When Y$_4$Ga$_2$C (I4/mmm, no. 139) is calculated with r2SCAN, the field gradient Vzz (Ga) is 7.99 ×10²¹ V/m², the field gradient's asymmetry (Ga) is 0.00, the quadrupole coupling size (Ga) is 33.0 MHz, the highest NQR line (Ga) is 16.5 MHz, the field gradient Vzz (C) is 0.25 ×10²¹ V/m² and the field gradient's asymmetry (C) is 0.00. When KCdAcBr$_6$ (P$\bar{3}$1c, no. 163) is calculated with r²SCAN+rVV10, the field gradient Vzz (Ac) is 8.13 ×10²¹ V/m², the field gradient's asymmetry (Ac) is 0.00, the field gradient Vzz (Br) is 11.9 ×10²¹ V/m², the field gradient's asymmetry (Br) is 0.89, the quadrupole coupling size (Br) is 88.9 MHz and the highest NQR line (Br) is 50.0 MHz. We ran r2SCAN on Ir$_2$NiGa (P4/mmm, no. 123) and found that its field gradient Vzz (Ni) is 1.61 ×10²¹ V/m², its field gradient's asymmetry (Ni) is 0.00, its quadrupole coupling size (Ni) is 6.30 MHz, its highest NQR line (Ni) is 3.15 MHz, its field gradient Vzz (Ga) is 1.77 ×10²¹ V/m² and its field gradient's asymmetry (Ga) is 0.00. We ran r²SCAN+rVV10 on TlLaMgBr$_6$ (P$\bar{3}$1c, no. 163) and found that its field gradient Vzz (Tl) is 0.00 ×10²¹ V/m², its field gradient Vzz (La) is 3.61 ×10²¹ V/m², its field gradient's asymmetry (La) is 0.00, its quadrupole coupling size (La) is 18.0 MHz, its highest NQR line (La) is 3.85 MHz and its field gradient Vzz (Mg) is -0.138 ×10²¹ V/m². We ran r2SCAN on Y$_8$Ni$_2$Ru (C2/m, no. 12) and found that its field gradient Vzz (Ni) is -3.23 ×10²¹ V/m², its field gradient's asymmetry (Ni) is 0.53, its quadrupole coupling size (Ni) is 12.7 MHz, its highest NQR line (Ni) is 6.62 MHz, its field gradient Vzz (Ru) is -3.04 ×10²¹ V/m² and its field gradient's asymmetry (Ru) is 0.86. We ran r2SCAN on LiNb2O5 (Cmcm) and found that its field gradient Vzz (Li) is 0.09 ×10²¹ V/m², its field gradient's asymmetry (Li) is 0.29, its quadrupole coupling size (Li) is 0.089 MHz, its highest NQR line (Li) is 0.045 MHz, its field gradient Vzz (Nb) is 5.07 ×10²¹ V/m² and its field gradient's asymmetry (Nb) is 0.79. We ran r²SCAN+rVV10 on CsTl$_2$PaI$_8$ (P2/m, no. 10) and found that its field gradient Vzz (Cs) is -4.40 ×10²¹ V/m², its field gradient's asymmetry (Cs) is 0.43, its quadrupole coupling size (Cs) is 0.365 MHz, its highest NQR line (Cs) is 0.077 MHz, its field gradient Vzz (Tl) is 14.9 ×10²¹ V/m² and its field gradient's asymmetry (Tl) is 0.50. When La$_2$ZnGa$_7$ (P$\bar{4}$m2, no. 115) is calculated with r2SCAN, the field gradient Vzz (La) is 4.21 ×10²¹ V/m², the field gradient's asymmetry (La) is 0.47, the quadrupole coupling size (La) is 21.0 MHz, the highest NQR line (La) is 4.39 MHz, the field gradient Vzz (Zn) is -4.38 ×10²¹ V/m² and the field gradient's asymmetry (Zn) is 0.00. When GdY$_3$S$_6$ (P2$_1$/m, no. 11) is calculated with r2SCAN, the field gradient Vzz (Gd) is -3.73 ×10²¹ V/m², the field gradient's asymmetry (Gd) is 0.88, the quadrupole coupling size (Gd) is 115 MHz and the highest NQR line (Gd) is 64.2 MHz. When MgZnAl2 (I4/mmm) is calculated with r2SCAN, the field gradient Vzz (Mg) is -0.46 ×10²¹ V/m², the field gradient's asymmetry (Mg) is 0.00, the quadrupole coupling size (Mg) is 2.20 MHz, the highest NQR line (Mg) is 0.659 MHz, the field gradient Vzz (Zn) is 0.46 ×10²¹ V/m² and the field gradient's asymmetry (Zn) is 0.00. When NaFe(SeO$_4$)$_2$ (C2/m, no. 12) is calculated with r²SCAN+U, the field gradient Vzz (Na) is -0.90 ×10²¹ V/m², the field gradient's asymmetry (Na) is 0.72, the quadrupole coupling size (Na) is 2.27 MHz, the highest NQR line (Na) is 1.23 MHz, the field gradient Vzz (Fe) is -2.68 ×10²¹ V/m² and the field gradient's asymmetry (Fe) is 0.78. When BaZnIn$_3$ (I4mm, no. 107) is calculated with r2SCAN, the field gradient Vzz (Ba) is 3.75 ×10²¹ V/m², the field gradient's asymmetry (Ba) is 0.00, the quadrupole coupling size (Ba) is 21.4 MHz, the highest NQR line (Ba) is 10.7 MHz, the field gradient Vzz (Zn) is -1.19 ×10²¹ V/m² and the field gradient's asymmetry (Zn) is 0.00. We ran r2SCAN on Pd4Cu3In (P4/mmm) and found that its field gradient Vzz (Pd) is -2.56 ×10²¹ V/m², its field gradient's asymmetry (Pd) is 0.52, its quadrupole coupling size (Pd) is 40.9 MHz, its highest NQR line (Pd) is 11.7 MHz, its field gradient Vzz (In) is -1.90 ×10²¹ V/m² and its field gradient's asymmetry (In) is 0.00. When Y$_3$Mg$_3$Pd$_2$Ag (P$\bar{6}$2m, no. 189) is calculated with r2SCAN, the field gradient Vzz (Pd) is 8.10 ×10²¹ V/m², the field gradient's asymmetry (Pd) is 0.00, the quadrupole coupling size (Pd) is 129 MHz, the highest NQR line (Pd) is 38.8 MHz, the field gradient Vzz (Ag) is 2.18 ×10²¹ V/m² and the field gradient's asymmetry (Ag) is 0.00. We ran r2SCAN on Ba3Pt2InO9 (P63/mmc) and found that its field gradient Vzz (In) is 0.80 ×10²¹ V/m², its field gradient's asymmetry (In) is 0.00, its quadrupole coupling size (In) is 15.0 MHz and its highest NQR line (In) is 2.50 MHz. When LaNi2Zn3 (P6/mmm) is calculated with r2SCAN, the field gradient Vzz (La) is 17.6 ×10²¹ V/m², the field gradient's asymmetry (La) is 0.00, the quadrupole coupling size (La) is 87.8 MHz, the highest NQR line (La) is 18.8 MHz, the field gradient Vzz (Ni) is 2.48 ×10²¹ V/m² and the field gradient's asymmetry (Ni) is 0.00. When LaMg$_2$H$_7$ (P4$_1$2$_1$2, no. 92) is calculated with r2SCAN, the field gradient Vzz (La) is 4.54 ×10²¹ V/m², the field gradient's asymmetry (La) is 0.63, the quadrupole coupling size (La) is 22.6 MHz, the highest NQR line (La) is 4.65 MHz, the field gradient Vzz (Mg) is -0.50 ×10²¹ V/m² and the field gradient's asymmetry (Mg) is 0.76. We ran r2SCAN on Sc$_4$Ru$_2$RhIn (R$\bar{3}$m, no. 166) and found that its field gradient Vzz (In) is -1.96 ×10²¹ V/m², its field gradient's asymmetry (In) is 0.00, its quadrupole coupling size (In) is 36.5 MHz and its highest NQR line (In) is 6.09 MHz. When CaZnF4 (I41/amd) is calculated with r2SCAN, the field gradient Vzz (Ca) is 2.24 ×10²¹ V/m², the field gradient's asymmetry (Ca) is 0.00, the quadrupole coupling size (Ca) is 2.21 MHz, the highest NQR line (Ca) is 0.474 MHz, the field gradient Vzz (Zn) is -5.95 ×10²¹ V/m² and the field gradient's asymmetry (Zn) is 0.00. We ran r²SCAN+rVV10 on C12H21ClO3Sn2 (P-1) and found that its field gradient Vzz (Cl) is -7.30 ×10²¹ V/m², its field gradient's asymmetry (Cl) is 0.24, its quadrupole coupling size (Cl) is 14.4 MHz and its highest NQR line (Cl) is 7.28 MHz. When C$_{18}$H$_{24}$CuN$_2$O$_{16}$S$_2$ (P$\bar{1}$, no. 2) is calculated with r²SCAN+rVV10, the field gradient Vzz (N) is -10.1 ×10²¹ V/m², the field gradient's asymmetry (N) is 0.28, the quadrupole coupling size (N) is 4.99 MHz, the highest NQR line (N) is 4.10 MHz, the field gradient Vzz (Cu) is -18.2 ×10²¹ V/m² and the field gradient's asymmetry (Cu) is 0.00. We ran r2SCAN on Sc$_2$Mg$_3$Ag$_2$Au (P$\bar{4}$m2, no. 115) and found that its field gradient Vzz (Sc) is -1.11 ×10²¹ V/m², its field gradient's asymmetry (Sc) is 0.50, its quadrupole coupling size (Sc) is 5.89 MHz and its highest NQR line (Sc) is 1.23 MHz. When Rb$_2$KHg$_2$F$_7$ (I4/mmm, no. 139) is calculated with r2SCAN, the field gradient Vzz (Rb) is -3.84 ×10²¹ V/m², the field gradient's asymmetry (Rb) is 0.00, the quadrupole coupling size (Rb) is 12.4 MHz, the highest NQR line (Rb) is 6.20 MHz, the field gradient Vzz (K) is 0.43 ×10²¹ V/m² and the field gradient's asymmetry (K) is 0.00. When TiPdCu$_2$ (Pmmn, no. 59) is calculated with r2SCAN, the field gradient Vzz (Ti) is -1.90 ×10²¹ V/m², the field gradient's asymmetry (Ti) is 0.05, the quadrupole coupling size (Ti) is 11.3 MHz, the highest NQR line (Ti) is 2.43 MHz, the field gradient Vzz (Pd) is 9.72 ×10²¹ V/m² and the field gradient's asymmetry (Pd) is 0.80.